Computed values

monoclinic SnHgAu2S3Te (Cm) | r²SCAN+SOC | average DOS within approximately ±0.2 eV of the Fermi level 0.063 states/eV per atom
C15b Cu4SnMg | DFT (LDA) | average DOS within approximately ±0.2 eV of the Fermi level 0.143 states/eV per atom
tetragonal TiLaO (P4/nmm) | PBEsol+SOC | average DOS within approximately ±0.2 eV of the Fermi level 1.058 states/eV per atom | highest spin magnetic moment among all atomic sites 0.605 Bohr magnetons | maximum on-site orbital magnetic moment (absolute value) 0.012 Bohr magnetons
cubic Cu4YMg (F-43m), constrained to the MgYCo4 lattice | DFT (r2SCAN) | average DOS within approximately ±0.2 eV of the Fermi level 0.418 states/eV per atom
TiMo2Se6 (P3m1), -0.5% biaxial strain in the (0001) plane | DFT (r2SCAN) | average DOS within approximately ±0.2 eV of the Fermi level 0.146 states/eV per atom
cubic AuNb3 (Pm-3n), (110) in-plane biaxial strain of +1%, no out-of-plane cell relaxation | DFT-PBEsol | average DOS within approximately ±0.2 eV of the Fermi level 1.425 states/eV per atom | E_strain 4.877 meV per atom | ⟨σ∥⟩ (tension positive) 4.227 GPa
LaZn (Pm-3m) | DFT-PBEsol | average DOS within approximately ±0.2 eV of the Fermi level 1.013 states/eV per atom | Fermi-surface average of vF 4.253 10⁵ m/s | modulus of rigidity (Hill average) 26.86 GPa | E_Hill 68.99 GPa | elastic constant C11 73.63 GPa | elastic constant C12 43.11 GPa
tetragonal AgO (P4_2/mmc) | BLYP | average DOS within approximately ±0.2 eV of the Fermi level 0.472 states/eV per atom | Fermi-surface average of vF 3.417 10⁵ m/s | intraband plasma frequency ωp (isotropic average) 3.147 eV | ωp (basal plane) 2.772 eV | intraband plasma energy for polarisation parallel to the c axis 3.787 eV | direction-averaged resistivity scaling figure of merit (ρ0λ) 18.64 10⁻¹⁶ Ω m²
ScPd2Zn3 (P4mm) | rVV10 | average DOS within approximately ±0.2 eV of the Fermi level 0.424 states/eV per atom
orthorhombic SnHfTi2 (Cmcm), constrained to the Ti2TaSn lattice | r²SCAN+SOC | average DOS within approximately ±0.2 eV of the Fermi level 0.586 states/eV per atom
tetragonal Co2TaB2 (I4/mmm), (110)-plane biaxial strain: -0.75% | AM05 | average DOS within approximately ±0.2 eV of the Fermi level 0.583 states/eV per atom | E_strain 2.466 meV per atom | ⟨σ∥⟩ (tension positive) -5.584 GPa
trigonal CuNb2CS2 (P3m1), at p = 10 GPa | DFT-PBEsol | average DOS within approximately ±0.2 eV of the Fermi level 0.276 states/eV per atom
rock-salt ScSe (Fm-3m), (001)-plane biaxial strain: +2% | WC | average DOS within approximately ±0.2 eV of the Fermi level 0.669 states/eV per atom | Fermi-surface average of vF 6.054 10⁵ m/s
monoclinic Al6Ag (C2/m) | r²SCAN+SOC | average DOS within approximately ±0.2 eV of the Fermi level 0.366 states/eV per atom
TaAl3 (P4/mmm) | DFT-PBEsol (remark: doubtful) | average DOS within approximately ±0.2 eV of the Fermi level 0.386 states/eV per atom
FeB-type TiSi (Pnma), +1.12% shear deformation between [100] and [010] | DFT (LDA) | average DOS within approximately ±0.2 eV of the Fermi level 0.316 states/eV per atom | E_strain 0.924 meV per atom | σ_shear 1.861 GPa